* platinum diffusion along the Σ5 (210)[001] symmetric tilt grain boundary in fcc copper: RPBE (remark: the same calculation in r2SCAN missed its lab check) energy of the substitutional Pt above the most stable state of Pt there 0.00 eV, energy of the pair of substitutional Pt and a vacancy on Cu sites above the most stable state of Pt there 0.38 eV, energy of the Pt interstitial or interstitialcy above the most stable state of Pt there 0.26 eV